Simulation summary

Within SevenNet-l3i5 (machine-learned potential), YScIrNi (F4̄3m) (remark: without LO-TO splitting) is found to have a highest phonon wavenumber at q = 0 (without LO–TO splitting) of 212 1/cm.
TaPtAl (F-43m) (-3.6% uniaxial strain along [110], other dimensions held) was studied in mBEEF, where its strain energy Es equals 24.67 meV/atom and its σ (uniaxial, tension positive) equals -12.48 GPa.
Within DFT-PBEsol, Sc₅GaN₆ (P2/m) is found to have a lowest optical-branch frequency at the BZ center (negative for an imaginary mode) of 98.57 1/cm.
Ti2Pd2Cu2InAl (P-4m2) was studied in DFT (r2SCAN), where its E_f equals -0.5 eV/atom.
Within PET-OMat-S (machine-learned potential), Ru₂AlSi (Fm3̄m) (+0.5% uniaxial strain along [110]) is found to have a strain energy Es of 0.271 meV/atom and a σ (uniaxial, tension positive) of 1.350 GPa.
Within evGW0@PBEsol, Cs₄Pt₂S₂TeSe (Cm) is found to have a calculated band gap Eg of 2.3 eV.
Within hybrid DFT (HSE06), BGa₄P₄Sb (R3m) is found to have a calculated band gap Eg of 0.0 eV.
Within DFT (r2SCAN), FeHfSb₂ (P3̄m1) is found to have an a of 4.106 Å, a cell length c of 5.640 Å, a mass density of 9.634 g/cm³, a ⟨dNN⟩ of 2.672 Å and a mean interatomic distance between iron and its 6 nearest neighbouring atoms of 2.623 Å.
InGa7Se6S2 (P3m1) (+2% uniaxial strain along [11-20]) was studied in HSE06+D3(BJ), where its calculated direct gap Eg,dir equals 1.569 eV, its strain energy Es equals 2.649 meV/atom and its σ (uniaxial, tension positive) equals 1.790 GPa.
Within hybrid DFT (HSE06), Al₂NP (P4̄m2) is found to have an E_f of -0.9 eV/atom.
Within revTPSS, Hf4N (Pm-3m) (-2.25% uniaxial strain along [001], other dimensions held) is found to have a calculated band gap Eg of 0.0 eV.
Within SevenNet-0 (machine-learned potential), VIrNi (P6₃/mmc) is found to have an E_f of -0.3 eV/atom.
BaMgAu2V2O8 (P-3) was studied in PBEsol+DMFT, where its largest lasting magnetic moment of any d shell in the paramagnetic regime equals 0.077 Bohr magnetons and its highest instantaneous on-site magnetic moment of the d electrons equals 1.492 Bohr magnetons.
MgB₂GeN₄ (I4̄2m) (-2.4% uniaxial strain along [100]) was studied in DFT (r2SCAN) (remark: without LO-TO splitting), where its highest phonon wavenumber at q = 0 (without LO–TO splitting) equals 945 1/cm.
Within DFT (r2SCAN), NbTiCN (R3m) is found to have a mass density of 6.639 g/cm³, a ⟨dNN⟩ of 2.160 Å, an a of 3.083 Å, a cell length c of 15.21 Å and a mean distance d_avg of the 6 nearest atoms from the Ti site of 2.160 Å.
Experimentally, CdO (Fm-3m) has a smallest direct gap of 2.28 eV. CdO (R3m) was studied in B3LYP+SOC, where its calculated direct gap Eg,dir equals 1.352 eV.
La₃AuN₃ (P4/mmm) was studied in vdW-DF, where its volume equals 19 Å^3/atom.
AgAlSe₂O₈ (C2/m) was studied in LAK (remark: doubtful: it includes the strain energy of another functional's geometry), where its E_f equals -1.3 eV/atom.
Cd₂HgS₂Te (Cm) was studied in Stillinger-Weber (force field), where its volume equals 28 Å^3/atom.
Within DFT-PBEsol, K3RbBeSb2 (R3m) is found to have a lowest optical-branch frequency at the BZ center (negative for an imaginary mode) of 28.59 1/cm.
HRhO₂ (Pmn2₁) was studied in r2SCAN+D3(BJ), where its mass density equals 6.040 g/cm³, its ⟨dNN⟩ equals 1.506 Å, its a equals 3.081 Å, its cell length b equals 6.026 Å, its cell length c equals 4.025 Å and its average O-site bond length (first coordination sphere) equals 1.834 Å.
Within HISS, YHf2Al6 (P6/mmm) is found to have a DOS near EF (about ±0.2 eV) of 0.263 states/eV per atom.
LiZnH₃ (R3̄c) was studied in optB88-vdW, where its electron effective mass m* equals 0.47 m_e.
Au₂AgZn (Pm) was studied in DFT-PBEsol (remark: doubtful), where its mean carrier speed at the Fermi energy equals 9.798 10⁵ m/s.